Relaxed structures from a DFT study of Zn on Hf's site near the interface of amorphous HfO2 on amorphous InGaZn4O7

They can include metastable forms and reference structures, such as a clean host or a free molecule. Learned potentials proposed many of the starting structures, and made any amorphous part.

A periodic cell (Ga11Hf39In11O157Zn45), relaxed in r2SCAN:
263
Lattice="11 0 0 0 11 0 0 0 26.5684" pbc="T T T"
O 4.376 8.243 0.11
O 10.816 7.055 0.553
In 1.518 2.515 0.817
Zn 2.469 8.428 0.835
O 9.686 9.472 0.897
O 6.678 8.879 1.006
Zn 0.027 10.865 1.019
O 6.081 5.543 1.079
O 2.512 6.533 1.134
Zn 7.355 7.06 1.165
O 1.804 10.1 1.313
Zn 5.831 1.709 1.519
O 1.123 4.406 1.457
Zn 4.454 6.546 1.477
O 5.108 10.885 1.486
In 7.934 10.434 1.617
O 10.835 1.598 1.99
Zn 3.28 0.028 2.167
O 7.781 1.416 2.202
Zn 10.151 7.927 2.226
O 2.628 1.872 2.469
O 5.316 3.248 2.525
O 8.764 4.115 2.625
Ga 9.252 2.369 2.741
Zn 6.774 4.45 2.67
Zn 5.479 9.169 2.681
Zn 1.67 5.675 2.794
O 8.403 7.233 2.783
O 4.666 7.539 3.086
O 0.105 6.562 3.573
O 7.092 9.985 3.622
Zn 0.99 1.763 3.661
In 3.717 3.208 3.817
O 3.22 5.291 3.886
O 10.284 9.177 3.922
O 4.051 10.474 3.954
In 9.041 5.681 4.082
Zn 5.822 0.251 4.422
O 9.958 1.891 4.468
O 2.281 8.252 4.541
Zn 8.274 8.745 4.539
O 7.037 4.923 4.582
Ga 3.749 6.947 4.591
Ga 0.465 7.941 4.75
Zn 10.23 10.95 4.754
O 1.305 0.198 5.033
O 5.12 2.034 5.01
O 1.935 2.919 5.002
Ga 2.764 9.96 5.13
Zn 6.412 3.38 5.476
O 8.287 7.191 5.664
O 10.082 4.949 5.782
Zn 1.096 4.574 5.881
O 4.967 7.274 5.94
Zn 9.585 3.055 6.109
Zn 6.555 6.15 6.115
O 8.954 10.409 6.116
Ga 1.385 1.561 6.429
O 6.046 10.827 6.399
O 2.245 6 6.477
O 0.107 7.956 6.543
O 7.788 2.426 6.717
Zn 4.741 1.329 6.777
Zn 5.335 8.983 6.782
Ga 7.723 0.509 6.923
O 5.373 4.465 6.891
O 3.34 9.573 6.855
O 0.347 2.976 7.044
In 9.514 6.587 7.287
O 2.931 1.224 7.397
Zn 10.326 9.62 7.358
Zn 3.75 5.317 7.468
O 0.38 0.289 7.606
Zn 1.927 7.551 7.65
O 7.657 5.545 7.961
In 6.625 3.666 8.425
O 6.388 8.375 8.361
Ga 2.615 10.519 8.386
O 5.295 2.029 8.525
O 7.754 0.302 8.735
Zn 0.667 3.939 8.731
O 10.708 5.628 8.735
O 9.464 8.437 8.723
O 1.524 9.056 8.846
O 2.625 4.152 8.942
O 3.556 6.907 8.893
Zn 3.349 2.365 9.186
Ga 0.262 0.992 9.312
Zn 4.641 8.412 9.449
Zn 5.777 0.529 9.607
In 6.741 6.494 9.583
O 4.192 10.294 9.552
O 2.047 0.803 9.818
O 10.668 2.624 9.812
In 7.773 9.374 9.757
O 5.393 4.908 10.049
In 10.993 8.989 10.291
O 10.151 10.929 10.313
Zn 8.326 1.388 10.387
O 7.409 3.141 10.416
In 3.334 5.507 10.457
Ga 10.289 5.965 10.464
O 8.437 6.16 10.876
O 6.069 8.024 10.856
O 4.085 2.126 11.044
O 6.951 0.005 11.077
O 0.546 7.15 11.088
Zn 5.603 3.356 11.354
In 3.329 0.018 11.476
O 8.975 8.905 11.483
Zn 8.442 4.302 11.627
Zn 10.807 2.646 11.748
O 10.436 4.585 11.717
O 1.599 9.825 11.931
O 2.301 4.618 12.099
O 3.725 6.896 12.132
Zn 2.085 7.978 12.15
Zn 9.45 10.67 12.191
O 9.114 1.628 12.28
Zn 2.761 2.694 12.402
Zn 8.296 7.429 12.52
Ga 5.18 7.981 12.536
O 4.703 9.768 12.567
Zn 6.384 10.802 12.905
O 1.026 1.874 13.01
Zn 0.599 5.471 13.046
O 5.163 4.031 13.166
O 6.541 7.064 13.419
O 3.72 0.98 13.451
O 8.203 4.139 13.565
Zn 3.517 5.173 13.6
Zn 1.053 10.919 13.676
O 6.555 1.635 13.763
Ga 8.284 2.301 13.829
O 1.382 7.162 13.763
O 9.526 6.711 13.88
O 10.211 10.028 13.858
Zn 6.499 5.12 13.958
Zn 10.738 8.17 14.278
O 7.141 9.62 14.276
O 2.979 3.252 14.425
Zn 4.07 10.301 14.569
Hf 4.823 2.265 14.661
O 10.96 4.329 14.655
O 4.502 8.267 14.745
O 2.165 9.796 14.897
Hf 1.164 2.753 15.009
O 9.303 1.559 15.172
Hf 9.288 5.299 15.329
Hf 8.73 10.372 15.335
O 3.115 5.812 15.426
Hf 2.557 7.765 15.394
Hf 6.49 7.874 15.509
O 7.26 5.926 15.612
O 0.965 0.937 15.663
O 4.768 0.722 16.012
O 5.139 3.796 16.042
O 0.614 7.987 16.129
O 8.451 8.386 16.091
O 8.22 3.801 16.244
O 7.531 0.492 16.535
O 10.219 10.05 16.611
O 1.873 3.366 16.861
Hf 1.284 10.308 16.867
O 5.35 6.565 17.011
O 5.877 9.112 17.021
Hf 3.425 4.692 17.097
O 9.802 6.056 17.139
Hf 8.748 2.088 17.202
O 2.859 8.776 17.192
Hf 6.604 4.728 17.359
Hf 10.05 8.074 17.415
Hf 5.836 0.079 17.64
O 1.947 0.69 18.125
O 10.268 3.529 18.079
Hf 4.437 7.933 18.176
O 10.146 1.044 18.308
O 7.256 2.874 18.321
O 2.973 6.218 18.349
Hf 0.927 2.316 18.526
O 4.892 4.284 18.518
O 0.293 9.384 18.633
O 7.669 5.838 18.766
O 8.725 8.655 18.909
O 4.679 9.914 18.94
O 7.468 0.285 18.997
O 5.091 1.54 19.224
Hf 9.569 5.114 19.195
O 2.313 3.791 19.339
O 0.319 6.822 19.382
Hf 9.33 10.599 19.546
O 5.554 7.41 19.824
Hf 4.203 3.275 20.122
Hf 1.85 5.66 20.144
Hf 7.606 7.617 20.234
Hf 7.194 1.989 20.282
O 8.642 3.625 20.395
Hf 1.023 8.74 20.36
Hf 4.329 0.012 20.526
O 0.611 1.974 20.519
O 2.741 7.588 20.597
O 2.376 10.283 20.627
O 8.951 1.108 20.839
O 10.931 4.657 20.764
O 8.982 6.399 20.918
O 10.826 10.307 21.033
O 5.944 3.492 21.129
O 3.313 1.686 21.18
O 3.651 5.068 21.314
O 8.246 9.46 21.284
O 6.14 0.522 21.403
Hf 10.007 2.711 21.57
Hf 4.557 7.461 21.669
Hf 1.565 0.71 21.843
O 4.712 9.448 21.836
O 6.624 7.749 22.113
O 10.957 7.932 22.061
O 1.404 5.896 22.364
Hf 10.192 5.862 22.461
Hf 6.612 10.005 22.641
O 7.846 2.447 22.723
O 10.818 1.131 22.937
O 1.686 3.22 22.929
Hf 9.92 9.831 22.855
Hf 6.615 3.928 23.032
O 1.448 9.706 23.075
O 10.224 3.92 23.215
Hf 2.934 4.605 23.247
O 8.136 5.425 23.314
O 3.474 7.475 23.328
O 5.492 5.847 23.379
Hf 1.483 7.665 23.532
O 8.281 10.821 23.529
O 4.627 3.369 23.618
O 8.887 8.177 23.715
O 2.364 0.937 23.772
O 5.738 0.567 24.134
Hf 7.202 7.116 24.087
O 6.152 8.881 24.442
Hf 0.526 2.438 24.487
O 10.893 6.653 24.499
Hf 7.73 1.348 24.717
Hf 4.097 1.73 24.792
O 10.629 9.741 24.805
O 2.48 5.71 24.917
O 5.506 5.935 24.878
O 7.194 3.493 25.035
Zn 9.13 3.996 24.954
Hf 1.755 10.418 25.039
O 9.52 1.999 25.121
Zn 3.871 7.164 25.223
O 1.877 8.396 25.416
O 2.434 2.887 25.516
O 10.974 4.059 25.703
Hf 9.831 8.098 25.676
O 3.668 10.82 25.681
O 8.125 7.044 25.916
O 0.795 0.927 26.023
Hf 5.511 9.936 26.119
O 7.257 0.143 26.268
Zn 5.873 4.158 26.345
O 5.119 2.39 26.363
Hf 1.028 5.64 26.392

A periodic cell (Ga11Hf39In11O157Zn45), relaxed in r2SCAN:
263
Lattice="11 0 0 0 11 0 0 0 26.5684" pbc="T T T"
O 10.929 7.169 0.597
O 2.961 6.501 0.659
O 6.457 8.949 0.817
In 1.375 2.611 0.854
O 9.613 9.538 0.908
Zn 0.043 10.851 0.955
Zn 7.25 7.156 1.088
O 1.887 10.001 1.172
O 6.148 5.571 1.336
Zn 2.658 8.284 1.346
O 5.171 0.036 1.479
Zn 5.843 1.876 1.467
O 1.277 4.561 1.494
In 7.838 10.471 1.585
Zn 4.359 5.965 1.911
Zn 3.284 0.123 2.018
O 10.776 1.595 2.006
Zn 10.092 7.942 2.193
O 7.706 1.432 2.321
O 2.548 1.873 2.467
Zn 5.39 9.252 2.535
O 5.302 3.308 2.614
O 8.828 4.125 2.695
Zn 6.858 4.401 2.72
O 4.136 7.854 2.715
Ga 9.211 2.354 2.772
O 8.339 7.299 2.778
Zn 1.416 5.225 3.248
O 3.4 5.481 3.634
O 6.976 9.948 3.552
Zn 0.909 1.862 3.702
O 0.041 6.529 3.675
In 3.642 3.238 3.758
O 10.234 9.186 3.911
O 3.954 10.556 3.898
In 8.972 5.733 4.123
Zn 5.733 0.284 4.362
O 1.642 3.551 4.44
O 9.899 1.875 4.505
Ga 3.647 7.161 4.455
Zn 8.153 8.706 4.463
O 7.025 4.894 4.641
O 2.159 8.371 4.572
Zn 10.101 10.946 4.712
Ga 0.366 7.965 4.789
O 4.943 2.068 5.038
O 1.251 0.324 5.075
Ga 2.724 10.069 5.132
Zn 6.284 3.376 5.484
O 5.026 7.45 5.616
O 8.208 7.213 5.676
Zn 0.946 4.678 5.945
O 9.958 4.96 5.862
Zn 9.49 3.067 6.097
Zn 6.455 6.165 6.096
O 8.847 10.398 6.09
O 5.984 10.864 6.338
O 2.217 6.041 6.414
Ga 1.138 1.356 6.642
O 0.011 7.945 6.579
O 7.705 2.428 6.723
Zn 5.327 9.006 6.747
Zn 4.623 1.278 6.776
O 3.338 9.622 6.836
Ga 7.647 0.513 6.932
O 0.376 2.982 6.931
O 5.302 4.537 6.886
In 9.406 6.573 7.331
O 2.8 1.187 7.422
Zn 10.133 9.573 7.373
Zn 3.635 5.268 7.487
O 0.078 0.281 7.706
Zn 1.835 7.532 7.661
O 7.592 5.524 7.982
O 6.31 8.339 8.333
In 6.545 3.656 8.42
Ga 2.647 10.453 8.447
O 5.211 2.012 8.493
O 7.677 0.263 8.742
Zn 0.615 3.887 8.721
O 10.677 5.591 8.726
O 9.369 8.388 8.76
O 1.452 9.065 8.818
O 2.573 4.127 8.917
O 3.471 6.884 8.875
Zn 3.287 2.341 9.215
Ga 0.222 0.919 9.442
Zn 4.61 8.348 9.454
Zn 5.726 0.551 9.634
In 6.718 6.452 9.626
O 4.182 10.246 9.581
O 2.021 0.743 9.836
O 10.661 2.591 9.816
In 7.681 9.339 9.809
O 5.339 4.874 10.035
In 10.941 8.941 10.32
Zn 8.265 1.345 10.434
O 7.365 3.109 10.401
O 10.086 10.873 10.385
In 3.286 5.491 10.464
Ga 10.272 5.913 10.47
O 8.422 6.111 10.886
O 6.042 7.996 10.858
O 4.076 2.073 11.031
O 0.539 7.105 11.069
O 6.892 10.985 11.097
Zn 5.578 3.333 11.368
O 8.93 8.861 11.505
In 3.323 10.963 11.528
Zn 8.411 4.254 11.642
O 10.416 4.544 11.719
Zn 10.768 2.619 11.779
O 1.578 9.77 11.916
O 2.284 4.573 12.083
O 3.716 6.872 12.108
Zn 2.066 7.935 12.188
O 9.083 1.588 12.304
Zn 9.409 10.616 12.26
Zn 2.753 2.647 12.401
Zn 8.308 7.379 12.564
Ga 5.168 7.934 12.595
O 4.714 9.724 12.582
O 1.024 1.8 12.962
Zn 6.38 10.768 12.954
Zn 0.565 5.435 13.074
O 5.15 3.996 13.161
O 6.555 7.008 13.424
O 3.726 0.922 13.455
O 8.183 4.089 13.566
Zn 3.492 5.109 13.602
Zn 1.053 10.84 13.694
O 6.554 1.603 13.789
O 1.4 7.098 13.793
Ga 8.287 2.26 13.89
O 9.567 6.649 13.88
O 10.218 9.953 13.882
Zn 6.483 5.066 13.993
O 7.185 9.577 14.282
O 2.959 3.186 14.394
Zn 10.761 8.105 14.353
O 10.941 4.249 14.625
Zn 4.084 10.249 14.608
Hf 4.817 2.222 14.68
O 4.534 8.199 14.724
O 2.196 9.692 14.873
Hf 1.139 2.667 14.978
O 9.354 1.518 15.197
Hf 9.293 5.237 15.341
O 3.14 5.735 15.419
Hf 2.599 7.69 15.442
Hf 8.762 10.308 15.384
Hf 6.521 7.835 15.545
O 1.014 0.828 15.593
O 7.282 5.881 15.615
O 4.774 0.678 16.026
O 5.136 3.753 16.03
O 8.485 8.333 16.124
O 8.22 3.736 16.237
O 0.67 7.932 16.178
O 7.54 0.467 16.521
O 10.272 9.981 16.634
O 1.847 3.283 16.796
Hf 1.335 10.262 16.871
O 5.408 6.58 17.021
O 5.888 9.106 17.017
Hf 3.412 4.595 17.096
O 9.84 6.013 17.11
O 2.925 8.782 17.191
Hf 8.749 2.043 17.254
Hf 6.635 4.724 17.389
Hf 10.123 8.017 17.487
Hf 5.868 0.071 17.668
O 1.986 0.673 18.09
O 10.28 3.497 18.072
O 2.974 6.206 18.241
Hf 4.478 7.92 18.211
O 10.21 1.019 18.294
O 7.287 2.899 18.361
Hf 0.949 2.285 18.516
O 4.918 4.274 18.49
O 7.727 5.828 18.749
O 0.351 9.395 18.683
O 8.772 8.683 18.919
O 7.574 0.339 18.979
O 4.751 9.884 18.981
O 5.121 1.492 19.201
O 2.363 3.783 19.187
Hf 9.614 5.102 19.176
O 0.289 6.827 19.286
Hf 9.418 10.608 19.597
O 5.695 7.428 19.807
Hf 1.881 5.665 20.029
Hf 4.232 3.231 20.085
Hf 7.268 2.017 20.332
Hf 7.705 7.678 20.288
O 8.69 3.662 20.408
Hf 1.13 8.772 20.39
O 0.715 1.982 20.53
O 2.835 7.582 20.474
Hf 4.404 10.98 20.574
O 0.003 4.643 20.698
O 2.446 10.298 20.655
O 9.053 1.149 20.846
O 9.046 6.414 20.941
O 5.931 3.418 21.125
O 3.601 5.006 21.13
O 10.957 10.35 21.113
O 3.392 1.672 21.223
O 8.411 9.534 21.287
O 6.225 0.526 21.409
Hf 10.099 2.766 21.556
Hf 4.739 7.411 21.646
Hf 1.649 0.73 21.902
O 4.772 9.461 21.909
O 0.061 8.011 22.109
O 1.408 5.952 22.25
O 6.764 8.006 22.156
Hf 10.258 5.923 22.478
O 5.817 5.903 22.564
O 7.894 2.555 22.669
Hf 6.695 10.044 22.672
Hf 9.961 9.888 22.904
O 10.898 1.191 22.952
O 1.828 3.275 22.977
Hf 6.595 4.12 22.982
Hf 3.02 4.762 23.096
O 10.363 3.972 23.197
O 3.556 7.136 23.221
O 1.798 9.661 23.206
O 8.327 5.536 23.482
Hf 1.631 7.641 23.507
O 8.347 10.925 23.538
O 4.678 3.578 23.654
O 8.901 8.298 23.78
O 2.372 1.006 23.88
Hf 7.116 7.12 24.114
O 5.782 0.694 24.232
Hf 0.616 2.497 24.487
O 10.967 6.737 24.517
O 6.169 9.008 24.502
Hf 7.835 1.572 24.598
O 2.387 5.705 24.786
O 10.794 9.764 24.817
Hf 4.059 2.017 24.874
Zn 9.211 4.181 24.908
O 7.258 3.601 24.972
O 9.614 2.123 25.105
O 5.732 6.1 25.229
Hf 1.967 10.423 25.174
Zn 4 6.757 25.413
O 2.435 2.982 25.644
O 1.847 8.275 25.554
O 3.292 8.66 25.583
Hf 9.861 8.149 25.651
O 0.035 4.127 25.775
O 3.773 0.19 25.851
O 8.181 7.12 25.946
Hf 5.657 10.364 25.929
O 0.868 0.942 26.08
O 7.348 0.4 26.278
Zn 5.979 4.446 26.252
O 5.165 2.673 26.392
Hf 1.115 5.732 26.393

A periodic cell (Ga11Hf39In11O157Zn45, charge -1, net moment 1 μB), relaxed in r2SCAN:
263
Lattice="11 0 0 0 11 0 0 0 26.5684" pbc="T T T"
O 4.371 8.34 0.106
O 10.859 7.1 0.525
Zn 2.494 8.475 0.798
O 9.696 9.499 0.847
In 1.461 2.527 0.874
O 6.693 8.95 0.979
Zn 0.064 10.857 1.02
Zn 7.35 7.115 1.139
O 6.13 5.582 1.24
O 2.543 6.575 1.166
O 1.803 10.099 1.426
Zn 5.845 1.792 1.493
O 1.127 4.443 1.487
Zn 4.479 6.57 1.505
O 5.1 10.961 1.468
In 7.958 10.496 1.57
O 10.825 1.594 2.009
Zn 3.286 0.071 2.189
O 7.785 1.458 2.202
Zn 10.183 7.95 2.189
O 2.611 1.903 2.513
O 5.343 3.238 2.629
O 8.79 4.141 2.648
Zn 5.486 9.239 2.63
Zn 6.783 4.474 2.72
Ga 9.255 2.393 2.754
Zn 1.698 5.716 2.809
O 8.429 7.276 2.778
O 4.695 7.61 3.09
O 0.115 6.587 3.581
O 7.114 10.026 3.597
Zn 0.985 1.768 3.697
In 3.713 3.227 3.857
O 3.238 5.33 3.923
O 10.293 9.198 3.908
O 4.067 10.5 3.964
In 9.065 5.7 4.082
Zn 5.842 0.271 4.43
Zn 8.249 8.684 4.406
O 9.96 1.907 4.476
O 7.077 4.924 4.634
Ga 3.788 6.999 4.574
O 2.293 8.267 4.576
Zn 10.21 10.958 4.742
Ga 0.47 7.97 4.753
O 1.933 2.939 5.037
O 1.307 0.212 5.057
O 5.108 2.03 5.057
Ga 2.778 9.983 5.136
Zn 6.392 3.384 5.482
O 8.295 7.215 5.651
O 10.083 4.956 5.797
Zn 1.076 4.57 5.902
O 4.974 7.287 5.956
Zn 9.568 3.064 6.113
Zn 6.565 6.161 6.132
O 9.006 10.488 6.17
O 6.072 10.829 6.406
Ga 1.397 1.565 6.454
O 0.104 7.972 6.547
O 2.201 5.974 6.55
O 7.781 2.447 6.744
Zn 4.744 1.3 6.808
Zn 5.342 8.999 6.795
O 5.37 4.474 6.907
O 3.365 9.633 6.862
Ga 7.73 0.532 6.95
O 0.315 2.943 7.064
In 9.509 6.604 7.285
O 2.937 1.26 7.435
Zn 10.325 9.628 7.367
Zn 3.747 5.315 7.472
O 0.482 0.233 7.663
Zn 1.886 7.506 7.702
O 7.654 5.563 7.964
In 6.63 3.667 8.428
O 6.386 8.38 8.377
Ga 2.579 10.521 8.389
O 5.31 2.027 8.543
Zn 0.659 3.933 8.735
O 10.703 5.629 8.735
O 9.468 8.437 8.731
O 7.751 0.303 8.76
O 3.575 6.892 8.908
O 1.557 9.012 8.89
O 2.612 4.14 8.964
Zn 3.357 2.362 9.199
Ga 0.272 0.985 9.345
Zn 4.628 8.417 9.462
Zn 5.764 0.529 9.637
In 6.725 6.495 9.59
O 4.182 10.294 9.561
O 10.648 2.614 9.807
In 7.769 9.37 9.766
O 2.049 0.798 9.858
O 5.395 4.897 10.058
In 10.995 8.977 10.306
O 10.153 10.915 10.327
Zn 8.319 1.383 10.398
O 7.412 3.138 10.421
In 3.337 5.494 10.466
Ga 10.274 5.958 10.463
O 8.426 6.155 10.878
O 6.054 8.015 10.87
O 4.1 2.111 11.05
O 0.53 7.133 11.104
O 6.947 10.994 11.095
Zn 5.609 3.345 11.359
O 8.968 8.892 11.487
In 3.323 10.995 11.487
Zn 8.43 4.301 11.635
Zn 10.787 2.638 11.745
O 10.422 4.574 11.71
O 1.588 9.795 11.934
O 2.289 4.601 12.095
O 3.718 6.874 12.141
Zn 2.078 7.952 12.164
Zn 9.438 10.655 12.202
O 9.104 1.612 12.289
Zn 2.755 2.675 12.383
Zn 8.29 7.419 12.529
Ga 5.171 7.958 12.559
O 4.698 9.747 12.577
Zn 6.377 10.782 12.919
O 1.022 1.842 12.968
Zn 0.59 5.452 13.042
O 5.153 4.013 13.166
O 6.543 7.039 13.424
O 3.708 0.949 13.45
O 8.186 4.118 13.564
Zn 3.503 5.141 13.603
Zn 1.049 10.879 13.67
O 6.545 1.618 13.77
Ga 8.274 2.282 13.842
O 1.377 7.132 13.776
O 9.521 6.69 13.883
O 10.201 9.996 13.861
Zn 6.483 5.097 13.971
Zn 10.735 8.142 14.295
O 7.146 9.594 14.275
O 2.958 3.218 14.401
O 10.938 4.292 14.626
Zn 4.067 10.273 14.577
Hf 4.806 2.242 14.661
O 4.502 8.226 14.734
O 2.172 9.743 14.88
Hf 1.136 2.707 14.967
O 9.304 1.542 15.177
Hf 9.277 5.269 15.325
Hf 8.728 10.344 15.346
O 3.107 5.769 15.425
Hf 2.563 7.723 15.406
Hf 6.495 7.851 15.518
O 0.966 0.876 15.598
O 7.257 5.902 15.612
O 4.755 0.699 16.011
O 5.115 3.771 16.033
O 0.625 7.969 16.14
O 8.45 8.364 16.105
O 8.197 3.774 16.238
O 7.517 0.475 16.525
O 10.221 10.021 16.612
O 1.828 3.316 16.804
Hf 1.286 10.283 16.847
O 5.366 6.564 17.008
O 5.855 9.106 17.002
Hf 3.387 4.63 17.097
O 9.807 6.035 17.115
Hf 8.718 2.072 17.214
O 2.869 8.774 17.187
Hf 6.593 4.717 17.37
Hf 10.072 8.044 17.439
Hf 5.83 0.07 17.65
O 1.931 0.688 18.08
O 10.248 3.521 18.058
Hf 4.439 7.922 18.166
O 10.14 1.036 18.29
O 7.226 2.857 18.324
O 2.95 6.204 18.288
Hf 0.902 2.303 18.498
O 4.876 4.263 18.5
O 0.293 9.399 18.636
O 7.684 5.82 18.755
O 8.733 8.651 18.908
O 7.486 0.279 18.988
O 4.705 9.876 18.955
O 5.067 1.486 19.197
O 2.297 3.776 19.219
Hf 9.574 5.112 19.182
O 0.282 6.844 19.32
Hf 9.348 10.595 19.542
O 5.634 7.418 19.782
Hf 4.171 3.229 20.093
Hf 1.837 5.633 20.091
Hf 7.191 1.978 20.308
Hf 7.653 7.644 20.272
Hf 1.057 8.72 20.339
O 8.642 3.634 20.352
O 0.614 1.993 20.512
O 2.761 7.554 20.54
O 2.376 10.268 20.548
Hf 4.33 10.973 20.536
O 10.957 4.676 20.735
O 8.971 1.097 20.833
O 9.005 6.404 20.945
O 5.877 3.381 21.124
O 3.552 5.008 21.141
O 10.857 10.296 21.058
O 3.282 1.654 21.168
O 8.297 9.477 21.265
O 6.142 0.5 21.401
Hf 9.981 2.728 21.561
Hf 4.67 7.391 21.584
Hf 1.544 0.67 21.803
O 4.689 9.432 21.872
O 0.044 7.944 22.073
O 6.673 7.894 22.151
O 1.446 5.884 22.392
Hf 10.238 5.912 22.497
O 7.863 2.533 22.636
O 5.525 5.767 22.554
Hf 6.56 10.01 22.69
Hf 9.818 9.795 22.813
O 10.853 1.222 22.913
Hf 6.557 4.046 22.997
O 1.695 9.731 23.048
O 1.856 3.496 23.089
O 10.353 3.939 23.186
Hf 3.311 4.99 23.217
O 3.534 7.231 23.279
O 8.223 5.438 23.409
O 8.258 10.857 23.51
Hf 1.567 7.701 23.554
O 2.294 1.135 23.736
O 4.616 3.447 23.655
O 8.894 8.152 23.693
Hf 7.083 7.053 24.121
O 5.705 0.597 24.175
Hf 0.533 2.487 24.504
O 10.958 6.688 24.49
O 6.141 8.899 24.482
Hf 7.722 1.433 24.67
O 10.68 9.735 24.688
Hf 4.074 1.85 24.872
Zn 9.12 4.075 24.89
O 7.181 3.496 24.972
O 2.558 5.753 24.996
Hf 1.763 10.481 24.974
O 9.524 2.063 25.075
O 5.67 5.941 25.098
Zn 4.098 7.077 25.284
O 1.922 8.483 25.397
O 2.411 2.873 25.635
Hf 9.848 8.118 25.626
O 10.963 4.107 25.716
O 3.633 10.922 25.669
O 8.15 7.096 25.904
O 0.756 0.927 26.012
Hf 5.502 10.028 26.097
O 7.258 0.241 26.25
Zn 5.888 4.363 26.267
O 5.127 2.548 26.387
Hf 1.068 5.655 26.404
